We ran RPBE//r2SCAN+rVV10 on the reaction Mg(acac)* + F* → Mg vacancy + MgF(acac)(g) at a top Mg atom (originally bonded to 5 F) on (110) surface of MgF2 (simulation cell with a 1.58 nm² cross-section parallel to the surface) (remark: not checked against measurements) and found that its desorption energy (E_des) of the etch product is 3.28 eV.

When substitutional zinc on the zirconium site in m-zirconia is calculated with r2SCAN (remark: this charge state isn't settled), the zinc Bader net charge at a total defect charge of +2 is 1.42 e and the zinc Bader net charge at a total defect charge of +1 is 1.40 e.

When the gas-phase reaction CH3CH2OH + Si(OCH3)(OSiH3)3 → CH3OH + Si(OSiH3)3(OCH2CH3) (second reactant: a molecular model of a methoxy group; surface modeled: silica) is calculated with ωB97M-V//ωB97X-D3(BJ) (remark: not checked against measurements), the H(TS) − H(separated reactants) at 298 K on the singlet (S = 0) surface is 65.5 kJ/mol.

We ran HSE06+rVV10 on r2SCAN+rVV10 geometries on one Ta atom on free-standing monolayer h-BN with a single B vacancy whose 3 rim atoms are replaced by O (remark: the same calculation in r2SCAN+rVV10 missed its lab check) and found that its maximum binding energy over all sites, relative to the free atom (positive = bound) is 1.96 eV, its transition-state energy relative to the isolated atom, for passage through the sheet is -0.15 eV, its most favourable site energy, adatom on the perfect sheet taken as zero is -1.28 eV and its relative energy of the pass-through transition state (zero: adatom on pristine sheet) is 0.53 eV.